Computed values

Neutral oxygen at an interstitial site in trigonal ordered Cd0.5Mg0.5S [P3m1] (36-atom cell) was studied in DFT-PBE, where its max. displacement of host atoms equals 0.685 Å.

Within DFT-r2SCAN, a neutral N interstitial in NbMoN2 [Pmm2] (32-atom cell) is found to have a max. displacement of host atoms of 0.634 Å.

Within DFT-PBE, a neutral N interstitial in WC-type NbN [P-6m2] (under -0.5% of biaxial strain in the (0001) plane, 36-atom cell) is found to have a max. displacement of host atoms of 0.626 Å.

Within DFT-r2SCAN, neutral interstitial boron in tetragonal Mo3B2 [P4/mbm] (30-atom cell) is found to have a max. displacement of host atoms of 0.375 Å.

A neutral C interstitial in W3Mo [Cmmm] (36-atom cell) was studied in DFT-PBE, where its max. displacement of host atoms equals 0.364 Å.

Neutral interstitial oxygen in rhombohedral Ag5O6I [R-3c] (24-atom cell) was studied in DFT-PBEsol, where its max. displacement of host atoms equals 1.116 Å.

Neutral hydrogen at an interstitial site in monoclinic HfSnGe2O8 [C2] (24-atom cell) was studied in DFT-r2SCAN, where its max. displacement of host atoms equals 0.265 Å.

Within DFT-PBE, neutral carbon at an interstitial site in tetragonal Ti3NbN4 [P4/mmm] (32-atom cell) is found to have a max. displacement of host atoms of 0.978 Å.

Neutral hydrogen at an interstitial site in rhombohedral HfZrCN [R3m] (28-atom cell) was studied in DFT (LDA), where its max. displacement of host atoms equals 0.093 Å.

Neutral antisite chlorine on the nitrogen sublattice in tetragonal Cu4BN2Cl [P4/mmm] (32-atom cell) was studied in DFT-PBEsol, where its max. displacement of host atoms equals 0.565 Å.

Within PBE+D3(BJ), a neutral H interstitial in Hf4TiS10 [P-1] (30-atom cell) is found to have a max. displacement of host atoms of 0.153 Å.

A neutral S interstitial in PbCdSSe [R3m] (28-atom cell) was studied in r2SCAN+rVV10, where its max. displacement of host atoms equals 0.703 Å.

Within DFT-r2SCAN, neutral nitrogen at an interstitial site in hcp copper (36-atom cell) is found to have a max. displacement of host atoms of 0.124 Å.

Within DFT-PBEsol, neutral hydrogen at an interstitial site in rhombohedral copper aluminum telluride [R-3m] (28-atom cell) is found to have a max. displacement of host atoms of 0.399 Å.

A neutral oxygen vacancy in orthorhombic sodium cuprate(III) [Cmcm] (32-atom cell) was studied in DFT-PBEsol, where its max. displacement of host atoms equals 0.165 Å.

Neutral interstitial silicon in rhombohedral ordered Si0.3Ge0.7 [R3m] (40-atom cell) was studied in DFT-PBEsol, where its max. displacement of host atoms equals 1.533 Å.